crystal	symmetry	case	theory	remark	result	expt.
ordered CdPbS0.5Se0.5Te	P1	(2+2) SL	DFT (PBE)	-	atomic volume 30.5 Å³/atom	-
B4 MgO	-	-	DFT (PBE)	-	electron band mass 0.34 m_e	-
WSSe	-	isolated sheet, bilayer, parallel stacking, Se over S	vdW-DF	-	adhesion energy between the two layers 0.247 J m⁻²	-
Sb2Se2Te	-	isolated sheet, bilayer, 180° twist, Se on top of Te	PBE+D3(BJ)	doubtful	conduction band minimum below the vacuum level 4.16 eV	-
SnZnTe2	-	sheet, two layers, turned 180°, Te over Te	PBEsol+D3(BJ)	-	theoretical Eg^dir 0.649 eV	-
SnPb	P4/mmm	1 + 1 superlattice	DFT (LDA)	doubtful: the k-mesh, or the interpolation on it, may be too coarse	near-Fermi-level density of states (DOS, window half-width ≈ 0.4 eV) 0.502 states/eV per atom	-
SnCl4	P2/c	-	PET-OMAD-S+D3(BJ) (machine-learned potential)	-	formation energy -1.04 eV/atom	-
ordered ZnS0.75Se0.25	Cm	-	DFT (r2SCAN)	-	atomic volume 20.3 Å³/atom	-
ordered MnSb0.5As0.5	P-3m1	(4+4) SL	DFT (PBEsol)	-	density 7.597 g/cm³; mean nearest-neighbor separation 2.553 angstrom; lattice parameter along the a axis 3.747 angstrom; c lattice constant 22.05 angstrom; average nearest-neighbor distance around Sb (CN = 6) 2.615 angstrom; average nearest-neighbor distance around As (CN = 6) 2.517 angstrom	-
ordered In0.75Ga0.25Te0.5S0.5	P3m1	-	MACE-MPA-0+D3(BJ) (machine-learned potential)	-	formation energy -0.39 eV/atom	-
ordered Hg0.5Mg0.25Zn0.25Se0.5Te0.5	Pmm2	(1+1) SL	PET-OMAD-S (machine-learned potential)	-	G_VRH 13.79 GPa; E_VRH 37.59 GPa	-
LaBiTe2F2	P3m1	(2+2) SL	DFT (PBEsol)	-	theoretical band gap 0.56 eV	-
Mg3Sb2P4	P-43m	-	DFT (r2SCAN)	-	theoretical band gap 0.00 eV	-
lead bismuth tantalum oxide Pb2BiTaO6	Amm2	-	DFT (PBEsol)	-	electron band mass 0.53 m_e	-
CdZnSSe	P3m1	-	Stillinger-Weber (force field)	-	atomic volume 23.8 Å³/atom	-
PdBr2	C2/c	-	rev-vdW-DF2	-	formation energy -0.49 eV/atom	PdBr2 (P21/c): formation enthalpy = -104.2 kJ/mol (298 K)
bismuth aluminum ruthenium oxide Bi2AlRuO6	R3	(1+1) SL	DFT (r2SCAN)	-	net magnetic moment μ 0.10 μB per atom	-
Re6GaIr intermetallic	P4/nmm	(2+2) SL	PET-OMat-S (machine-learned potential)	-	atomic volume 15.1 Å³/atom	-
TaSSe	P-6m2	-	SCAN	doubtful	near-Fermi-level density of states (DOS, window half-width ≈ 0.4 eV) 0.615 states/eV per atom	-
CsCl-type CsI	-	-	DFT (PBEsol)	-	directionally averaged hole effective mass (harmonic mean) 0.860 m_e	-
Sc2AlGaN4	P4/mmm	1 + 1 superlattice	DFT (PBE)	-	formation energy -1.13 eV/atom	-
zinc-blende Si0.5Ge0.5	-	(1+1) SL	DFT (LDA)	-	atomic volume 21.1 Å³/atom	-
ordered Cd0.5Hg0.5S0.75Se0.25	Amm2	(1+1) SL	PET-OMat-S (machine-learned potential)	-	formation energy -0.38 eV/atom	-
TlGaSeTe	-	isolated sheet	PBE+D3	-	near-Fermi-level density of states (DOS, window half-width ≈ 0.2 eV) 0.093 states/eV per atom	-